Relaxed structures from a DFT study of Ag on Ge's site at the 30° Shockley partial in Ge (Fd-3m)

They can include metastable forms and reference structures, such as a clean host or a free molecule. Learned potentials proposed many of the starting structures, and made any amorphous part.

The defect in the perfect supercell (AgGe575, charge +2, net moment 1 μB), relaxed in r2SCAN:
576
Lattice="20.8635 -19.6703 0 20.8635 19.6703 0 0 0 16.0607" pbc="T T T"
Ge 20.862 -17.212 0
Ge 23.182 -16.395 0.001
Ge 16.228 -13.93 -0.001
Ge 23.178 -13.936 0.002
Ge 18.547 -13.113 0
Ge 25.499 -13.119 0.003
Ge 18.544 -10.654 0
Ge 25.492 -10.661 0.005
Ge 13.909 -9.835 -0.001
Ge 20.864 -9.835 0.002
Ge 27.814 -9.84 0.007
Ge 13.91 -7.375 -0.001
Ge 20.861 -7.376 0.002
Ge 27.79 -7.384 0.014
Ge 9.273 -6.558 -0.001
Ge 16.227 -6.557 0
Ge 23.18 -6.555 0.004
Ge 30.114 -6.561 0.014
Ge 9.273 -4.098 0
Ge 16.227 -4.097 0.001
Ge 23.18 -4.097 0.002
Ge 30.136 -4.099 0.001
Ge 11.591 -3.28 0
Ge 18.545 -3.278 0.001
Ge 25.498 -3.278 0.002
Ge 4.636 -0.821 0
Ge 11.591 -0.82 0.001
Ge 18.546 -0.819 0.001
Ge 25.498 -0.82 0.001
Ge 32.452 -0.805 0.001
Ge 0.002 -0.001 -0.001
Ge 6.955 -0.003 0
Ge 13.908 -0.002 0.001
Ge 20.863 0 0
Ge 27.816 0 -0.001
Ge 6.953 2.456 0.002
Ge 13.909 2.459 0.002
Ge 20.864 2.459 0
Ge 27.816 2.458 -0.001
Ge 9.272 3.272 0.003
Ge 16.226 3.277 0
Ge 23.181 3.279 -0.001
Ge 30.133 3.278 -0.002
Ge 37.093 3.279 -0.001
Ge 9.27 5.731 0.005
Ge 16.228 5.738 0
Ge 23.182 5.737 -0.001
Ge 11.588 6.548 0.005
Ge 18.545 6.557 -0.001
Ge 11.589 9.01 0.005
Ge 13.911 9.824 0.012
Ge 13.897 12.273 0.04
Ge 19.705 -16.392 2.007
Ge 19.704 -13.934 2.008
Ge 26.657 -13.937 2.011
Ge 15.069 -13.113 2.007
Ge 22.022 -13.115 2.01
Ge 15.069 -10.653 2.007
Ge 22.019 -10.657 2.01
Ge 28.976 -10.659 2.014
Ge 10.432 -9.836 2.006
Ge 17.387 -9.834 2.008
Ge 24.338 -9.836 2.013
Ge 10.433 -7.376 2.006
Ge 17.386 -7.375 2.008
Ge 24.329 -7.38 2.014
Ge 31.289 -7.376 2.017
Ge 12.751 -6.557 2.007
Ge 19.704 -6.556 2.01
Ge 26.645 -6.555 2.022
Ge 33.612 -6.564 2.022
Ge 5.795 -4.099 2.006
Ge 12.75 -4.098 2.008
Ge 19.704 -4.097 2.009
Ge 26.656 -4.098 2.01
Ge 33.611 -4.101 2.003
Ge 8.114 -3.28 2.007
Ge 15.068 -3.279 2.008
Ge 22.021 -3.277 2.009
Ge 28.975 -3.279 2.009
Ge 35.928 -3.28 2.002
Ge 1.159 -0.82 2.007
Ge 8.113 -0.821 2.009
Ge 15.068 -0.819 2.009
Ge 22.022 -0.819 2.009
Ge 28.975 -0.819 2.008
Ge 35.932 -0.819 2.006
Ge 3.477 -0.001 2.007
Ge 10.431 -0.003 2.009
Ge 17.386 -0.001 2.008
Ge 24.339 0.001 2.007
Ge 31.29 0.004 2.011
Ge 38.25 0 2.006
Ge 3.476 2.456 2.009
Ge 10.431 2.456 2.011
Ge 17.387 2.459 2.008
Ge 24.34 2.459 2.007
Ge 31.295 2.465 2.005
Ge 38.251 2.46 2.007
Ge 5.794 3.275 2.01
Ge 12.749 3.272 2.01
Ge 19.704 3.278 2.007
Ge 26.657 3.278 2.006
Ge 33.614 3.279 2.006
Ge 12.749 5.732 2.013
Ge 19.706 5.737 2.006
Ge 26.659 5.736 2.006
Ge 33.614 5.74 2.006
Ge 15.068 6.542 2.011
Ge 8.111 6.553 2.011
Ge 22.023 6.557 2.006
Ge 28.976 6.556 2.005
Ge 15.075 9.001 2.024
Ge 22.024 9.015 2.004
Ge 28.978 9.015 2.005
Ge 10.43 9.834 2.01
Ge 17.385 9.834 2.004
Ge 24.341 9.836 2.005
Ge 17.387 12.292 2.007
Ge 24.341 12.293 2.004
Ge 19.707 13.116 2.001
Ge 26.66 13.113 2.005
Ge 19.704 15.573 2.005
Ge 22.024 16.393 2.005
Ge 20.864 -17.212 4.015
Ge 23.181 -16.393 4.016
Ge 16.228 -13.932 4.015
Ge 23.181 -13.935 4.017
Ge 18.546 -13.113 4.015
Ge 25.498 -13.116 4.018
Ge 11.592 -10.653 4.013
Ge 18.545 -10.655 4.016
Ge 25.498 -10.658 4.019
Ge 13.91 -9.834 4.014
Ge 20.862 -9.835 4.018
Ge 27.815 -9.837 4.019
Ge 13.91 -7.375 4.015
Ge 20.86 -7.378 4.019
Ge 27.813 -7.379 4.022
Ge 9.274 -6.558 4.013
Ge 16.228 -6.556 4.016
Ge 23.176 -6.555 4.022
Ge 30.13 -6.558 4.024
Ge 9.273 -4.099 4.015
Ge 16.227 -4.097 4.016
Ge 23.18 -4.098 4.018
Ge 30.135 -4.099 4.016
Ge 37.09 -4.095 4.011
Ge 4.637 -3.279 4.013
Ge 11.591 -3.28 4.015
Ge 18.544 -3.278 4.016
Ge 25.498 -3.277 4.017
Ge 32.452 -3.278 4.011
Ge 4.636 -0.821 4.015
Ge 11.59 -0.821 4.017
Ge 18.545 -0.819 4.016
Ge 25.498 -0.82 4.016
Ge 32.453 -0.818 4.013
Ge 39.41 -0.819 4.013
Ge 0 0 4.014
Ge 6.954 -0.002 4.016
Ge 13.908 -0.003 4.016
Ge 20.863 0 4.016
Ge 27.815 0 4.016
Ge 34.772 0.001 4.012
Ge 6.954 2.456 4.017
Ge 13.909 2.456 4.018
Ge 20.864 2.459 4.015
Ge 27.817 2.459 4.014
Ge 34.773 2.46 4.014
Ge 9.271 3.275 4.018
Ge 16.227 3.271 4.017
Ge 23.181 3.279 4.015
Ge 30.134 3.279 4.014
Ge 37.091 3.279 4.014
Ge 9.272 5.734 4.019
Ge 16.231 5.731 4.021
Ge 23.182 5.737 4.013
Ge 30.137 5.739 4.013
Ge 11.589 6.553 4.018
Ge 18.545 6.555 4.014
Ge 25.5 6.557 4.013
Ge 32.455 6.558 4.013
Ge 11.588 9.012 4.019
Ge 18.548 9.014 4.015
Ge 25.501 9.014 4.013
Ge 13.906 9.832 4.018
Ge 20.865 9.836 4.012
Ge 27.818 9.834 4.013
Ge 13.914 12.288 4.032
Ge 20.865 12.292 4.012
Ge 27.82 12.293 4.012
Ge 16.226 13.116 4.009
Ge 23.184 13.116 4.011
Ge 23.182 15.572 4.013
Ge 18.545 16.393 4.012
Ge 19.705 -16.392 6.022
Ge 19.705 -13.933 6.022
Ge 26.659 -13.935 6.024
Ge 15.069 -13.112 6.021
Ge 22.022 -13.114 6.024
Ge 15.069 -10.653 6.022
Ge 22.022 -10.656 6.024
Ge 28.976 -10.656 6.026
Ge 10.432 -9.835 6.021
Ge 17.387 -9.834 6.023
Ge 24.34 -9.836 6.025
Ge 10.432 -7.376 6.022
Ge 17.386 -7.376 6.025
Ge 24.339 -7.379 6.027
Ge 31.293 -7.377 6.03
Ge 12.75 -6.557 6.022
Ge 19.703 -6.554 6.026
Ge 26.656 -6.556 6.028
Ge 33.607 -6.552 6.021
Ge 5.796 -4.099 6.021
Ge 12.75 -4.098 6.023
Ge 19.704 -4.097 6.024
Ge 26.658 -4.098 6.024
Ge 33.613 -4.095 6.019
Ge 8.114 -3.279 6.022
Ge 15.067 -3.279 6.023
Ge 22.022 -3.277 6.024
Ge 28.976 -3.278 6.024
Ge 35.931 -3.277 6.019
Ge 1.161 -0.819 6.021
Ge 8.113 -0.821 6.023
Ge 15.068 -0.82 6.025
Ge 22.022 -0.819 6.024
Ge 28.976 -0.819 6.023
Ge 35.932 -0.818 6.019
Ge 3.478 0 6.022
Ge 10.431 -0.002 6.023
Ge 17.386 -0.003 6.024
Ge 24.339 0.001 6.023
Ge 31.293 0.002 6.019
Ge 38.25 0.001 6.02
Ge 3.478 2.458 6.023
Ge 10.431 2.456 6.025
Ge 17.388 2.457 6.025
Ge 24.34 2.458 6.022
Ge 31.296 2.461 6.021
Ge 38.251 2.46 6.021
Ge 5.795 3.277 6.024
Ge 12.749 3.275 6.025
Ge 19.704 3.277 6.023
Ge 26.658 3.278 6.021
Ge 33.614 3.28 6.02
Ge 12.749 5.734 6.026
Ge 19.707 5.736 6.022
Ge 26.659 5.736 6.021
Ge 33.615 5.739 6.021
Ge 8.113 6.555 6.025
Ge 15.067 6.552 6.024
Ge 22.024 6.557 6.021
Ge 28.976 6.557 6.02
Ge 15.071 9.01 6.026
Ge 22.025 9.014 6.021
Ge 28.978 9.016 6.021
Ge 10.43 9.834 6.026
Ge 17.386 9.836 6.02
Ge 24.342 9.836 6.02
Ge 17.393 12.294 6.017
Ge 24.344 12.292 6.018
Ge 19.709 13.117 6.017
Ge 26.662 13.114 6.019
Ge 19.707 15.575 6.019
Ge 22.025 16.394 6.02
Ge 20.865 -17.211 8.029
Ge 23.183 -16.392 8.03
Ge 16.229 -13.931 8.028
Ge 23.182 -13.934 8.03
Ge 18.547 -13.112 8.029
Ge 25.5 -13.115 8.031
Ge 11.592 -10.653 8.029
Ge 18.546 -10.654 8.03
Ge 25.5 -10.657 8.032
Ge 13.91 -9.834 8.029
Ge 20.865 -9.834 8.031
Ge 27.818 -9.836 8.034
Ge 13.909 -7.375 8.031
Ge 20.863 -7.377 8.033
Ge 27.817 -7.378 8.035
Ge 9.272 -6.558 8.029
Ge 16.227 -6.555 8.031
Ge 23.182 -6.554 8.032
Ge 30.135 -6.555 8.037
Ge 9.272 -4.099 8.03
Ge 16.227 -4.097 8.032
Ge 23.181 -4.098 8.032
Ge 30.137 -4.097 8.032
Ge 37.093 -4.094 8.026
Ge 4.639 -3.277 8.028
Ge 11.59 -3.28 8.03
Ge 18.544 -3.278 8.032
Ge 25.498 -3.277 8.03
Ge 32.453 -3.275 8.025
Ge 4.638 -0.82 8.029
Ge 11.59 -0.82 8.031
Ge 18.546 -0.819 8.033
Ge 25.498 -0.819 8.031
Ge 32.455 -0.815 8.026
Ge 39.411 -0.818 8.027
Ge 0.002 0.002 8.028
Ge 6.956 -0.001 8.03
Ge 13.908 -0.002 8.032
Ge 20.863 0.001 8.031
Ge 27.816 0 8.029
Ge 34.773 0.003 8.026
Ge 6.955 2.458 8.031
Ge 13.909 2.458 8.033
Ge 20.864 2.459 8.031
Ge 27.817 2.459 8.03
Ge 34.775 2.462 8.026
Ge 9.273 3.277 8.031
Ge 16.227 3.274 8.031
Ge 23.181 3.279 8.03
Ge 30.133 3.281 8.025
Ge 37.092 3.281 8.027
Ge 9.273 5.736 8.033
Ge 16.231 5.734 8.029
Ge 23.182 5.736 8.03
Ge 30.137 5.741 8.029
Ge 11.591 6.556 8.033
Ge 18.546 6.555 8.029
Ge 25.5 6.557 8.028
Ge 32.455 6.558 8.027
Ge 11.59 9.015 8.034
Ge 18.549 9.014 8.027
Ge 25.5 9.014 8.029
Ge 13.908 9.835 8.031
Ge 20.866 9.836 8.027
Ge 27.818 9.834 8.028
Ge 13.917 12.292 8.012
Ge 20.875 12.293 8.02
Ge 27.818 12.293 8.029
Ge 16.23 13.117 8.023
Ge 23.19 13.116 8.024
Ge 23.185 15.573 8.027
Ge 18.548 16.394 8.027
Ge 19.707 -16.39 10.036
Ge 19.706 -13.932 10.037
Ge 26.66 -13.935 10.038
Ge 15.07 -13.112 10.035
Ge 22.025 -13.113 10.038
Ge 15.069 -10.652 10.037
Ge 22.022 -10.655 10.039
Ge 28.979 -10.656 10.04
Ge 10.432 -9.835 10.036
Ge 17.388 -9.834 10.037
Ge 24.342 -9.835 10.038
Ge 10.432 -7.376 10.037
Ge 17.386 -7.375 10.039
Ge 24.338 -7.379 10.042
Ge 31.301 -7.374 10.047
Ge 12.749 -6.557 10.037
Ge 19.704 -6.555 10.039
Ge 26.658 -6.554 10.037
Ge 33.623 -6.559 10.021
Ge 5.796 -4.099 10.036
Ge 12.75 -4.097 10.039
Ge 19.704 -4.097 10.039
Ge 26.658 -4.098 10.039
Ge 33.613 -4.097 10.034
Ge 8.114 -3.28 10.038
Ge 15.067 -3.278 10.039
Ge 22.022 -3.277 10.039
Ge 28.977 -3.278 10.038
Ge 35.932 -3.277 10.035
Ge 1.162 -0.818 10.035
Ge 8.114 -0.82 10.038
Ge 15.068 -0.819 10.04
Ge 22.022 -0.819 10.039
Ge 28.976 -0.818 10.038
Ge 35.935 -0.817 10.032
Ge 3.48 0.001 10.037
Ge 10.431 -0.002 10.039
Ge 17.385 0 10.039
Ge 24.34 0.001 10.038
Ge 31.29 0.008 10.026
Ge 38.252 0.003 10.034
Ge 3.479 2.459 10.037
Ge 10.431 2.458 10.039
Ge 17.387 2.459 10.04
Ge 24.34 2.459 10.037
Ge 31.295 2.469 10.035
Ge 38.252 2.462 10.034
Ge 5.797 3.277 10.038
Ge 12.749 3.276 10.04
Ge 19.704 3.279 10.038
Ge 26.658 3.279 10.037
Ge 33.614 3.281 10.032
Ge 12.75 5.737 10.041
Ge 19.706 5.737 10.039
Ge 26.658 5.737 10.037
Ge 33.615 5.741 10.036
Ge 15.069 6.549 10.038
Ge 8.114 6.555 10.04
Ge 22.023 6.557 10.036
Ge 28.976 6.556 10.036
Ge 15.075 9.01 10.032
Ge 22.024 9.015 10.037
Ge 28.977 9.016 10.037
Ge 10.433 9.837 10.042
Ge 17.388 9.836 10.035
Ge 24.341 9.836 10.035
Ge 17.41 12.293 10.015
Ge 24.342 12.293 10.036
Ge 19.722 13.118 10.027
Ge 26.659 13.113 10.036
Ge 19.71 15.575 10.033
Ge 22.028 16.395 10.034
Ge 20.866 -17.209 12.044
Ge 23.185 -16.392 12.045
Ge 16.228 -13.929 12.044
Ge 23.181 -13.933 12.046
Ge 18.548 -13.112 12.044
Ge 25.502 -13.116 12.046
Ge 11.591 -10.653 12.044
Ge 18.545 -10.653 12.046
Ge 25.496 -10.657 12.048
Ge 13.909 -9.835 12.044
Ge 20.865 -9.834 12.046
Ge 27.821 -9.837 12.047
Ge 13.909 -7.375 12.045
Ge 20.861 -7.376 12.047
Ge 9.272 -6.557 12.044
Ge 16.227 -6.556 12.046
Ge 23.181 -6.555 12.047
Ge 9.273 -4.098 12.045
Ge 16.227 -4.097 12.046
Ge 23.181 -4.097 12.047
Ge 30.139 -4.098 12.049
Ge 37.094 -4.096 12.041
Ge 4.638 -3.279 12.044
Ge 11.59 -3.28 12.046
Ge 18.544 -3.278 12.046
Ge 25.499 -3.278 12.047
Ge 32.454 -3.265 12.039
Ge 4.637 -0.82 12.044
Ge 11.591 -0.819 12.047
Ge 18.546 -0.819 12.047
Ge 25.499 -0.82 12.046
Ge 32.453 -0.796 12.037
Ge 39.413 -0.815 12.041
Ge 0.006 0.003 12.042
Ge 6.955 -0.002 12.046
Ge 13.908 -0.001 12.047
Ge 20.863 0 12.046
Ge 27.816 0 12.045
Ge 34.775 0.004 12.039
Ge 6.955 2.458 12.046
Ge 13.909 2.459 12.048
Ge 20.864 2.459 12.046
Ge 27.816 2.459 12.044
Ge 34.775 2.468 12.041
Ge 9.274 3.276 12.047
Ge 16.227 3.277 12.047
Ge 23.181 3.279 12.045
Ge 30.134 3.278 12.043
Ge 37.094 3.281 12.042
Ge 9.273 5.737 12.047
Ge 16.228 5.738 12.047
Ge 23.182 5.737 12.045
Ge 30.136 5.739 12.044
Ge 11.592 6.557 12.049
Ge 18.545 6.558 12.045
Ge 25.499 6.557 12.043
Ge 32.454 6.556 12.043
Ge 18.547 9.016 12.045
Ge 25.5 9.015 12.044
Ge 13.912 9.847 12.04
Ge 20.864 9.836 12.043
Ge 27.817 9.835 12.043
Ge 13.935 12.305 12.005
Ge 20.865 12.294 12.042
Ge 27.819 12.294 12.044
Ge 16.243 13.112 12.021
Ge 23.183 13.115 12.043
Ge 23.183 15.573 12.043
Ge 18.55 16.396 12.04
Ge 27.811 -7.38 12.051
Ge 30.146 -6.56 12.061
Ge 11.594 9.023 12.05
Ag 33.614 -6.558 14.045
Ge 33.615 -4.054 14.04
Ge 35.933 -3.266 14.046
Ge 35.938 -0.796 14.048
Ge 38.262 0.008 14.049
Ge 17.379 12.296 14.046
Ge 19.702 13.115 14.049
Ge 19.703 15.573 14.049
Ge 19.71 -16.389 14.052
Ge 19.705 -13.93 14.053
Ge 26.652 -13.939 14.055
Ge 15.069 -13.114 14.052
Ge 22.026 -13.113 14.054
Ge 15.068 -10.653 14.052
Ge 22.02 -10.655 14.055
Ge 28.96 -10.667 14.059
Ge 10.431 -9.836 14.051
Ge 17.387 -9.835 14.053
Ge 24.342 -9.836 14.056
Ge 10.432 -7.376 14.052
Ge 17.386 -7.375 14.054
Ge 24.336 -7.378 14.056
Ge 31.258 -7.393 14.087
Ge 12.75 -6.557 14.053
Ge 19.704 -6.556 14.054
Ge 26.659 -6.556 14.057
Ge 5.796 -4.099 14.052
Ge 12.75 -4.097 14.053
Ge 19.704 -4.097 14.054
Ge 26.658 -4.097 14.055
Ge 8.114 -3.28 14.053
Ge 15.068 -3.279 14.054
Ge 22.021 -3.278 14.054
Ge 28.977 -3.28 14.054
Ge 1.159 -0.82 14.051
Ge 8.114 -0.82 14.054
Ge 15.068 -0.819 14.055
Ge 22.022 -0.819 14.054
Ge 28.974 -0.82 14.053
Ge 3.479 -0.003 14.052
Ge 10.432 -0.002 14.054
Ge 17.386 0 14.054
Ge 24.34 0 14.053
Ge 31.293 -0.002 14.051
Ge 3.475 2.456 14.053
Ge 10.432 2.458 14.055
Ge 17.387 2.459 14.054
Ge 24.34 2.459 14.053
Ge 31.295 2.464 14.051
Ge 38.252 2.469 14.051
Ge 5.795 3.272 14.054
Ge 12.749 3.276 14.055
Ge 19.704 3.279 14.053
Ge 26.657 3.279 14.052
Ge 33.614 3.277 14.05
Ge 12.75 5.739 14.056
Ge 19.705 5.738 14.053
Ge 26.658 5.737 14.052
Ge 33.614 5.741 14.051
Ge 8.111 6.543 14.057
Ge 15.067 6.559 14.053
Ge 22.022 6.558 14.052
Ge 28.976 6.556 14.051
Ge 15.065 9.024 14.053
Ge 22.023 9.016 14.051
Ge 28.977 9.016 14.051
Ge 10.424 9.828 14.059
Ge 17.384 9.837 14.05
Ge 24.341 9.836 14.051
Ge 24.342 12.293 14.051
Ge 26.66 13.113 14.051
Ge 22.024 16.392 14.05
Ge 11.591 -10.653 16.059
Ge 37.085 -4.099 16.055
Ge 4.637 -3.279 16.059
Ge 32.456 -3.278 16.051
Ge 39.409 -0.819 16.059
Ge 34.773 -0.001 16.058
Ge 34.773 2.465 16.059
Ge 30.136 5.739 16.058
Ge 25.499 6.557 16.059
Ge 32.454 6.556 16.059
Ge 18.546 9.016 16.057
Ge 25.5 9.015 16.059
Ge 20.863 9.836 16.058
Ge 27.818 9.834 16.058
Ge 20.863 12.294 16.056
Ge 27.819 12.293 16.059
Ge 16.208 13.109 16.052
Ge 23.183 13.115 16.057
Ge 23.181 15.572 16.059
Ge 18.545 16.391 16.056
